At the r²SCAN level, BaYNi2Si2 (space group P4mm) (remark: doubtful: it relaxed to a cell whose proportions differ from the given one's by over 8%) shows a D(E) averaged from about 0.2 eV below to about 0.2 eV above E_F of 0.739 states/eV per atom, a G_VRH of 23.35 GPa, a VRH-averaged elastic modulus E of 56.22 GPa, an elastic modulus C11 of 120.3 GPa, an elastic modulus C12 of 16.27 GPa and an elastic modulus C13 of 22.52 GPa.
According to r2SCAN+rVV10, Ti3Bi2 (space group R-3m) has a D(E) averaged from about 0.2 eV below to about 0.2 eV above E_F of 0.662 states/eV per atom.
According to HSE, Mo2Nb4Ta3 (space group P-3m1) has a D(E) averaged from about 0.2 eV below to about 0.2 eV above E_F of 0.859 states/eV per atom.
According to r²SCAN, TaNb2Co2Mo (space group Cmmm) has a D(E) averaged from about 0.2 eV below to about 0.2 eV above E_F of 0.866 states/eV per atom.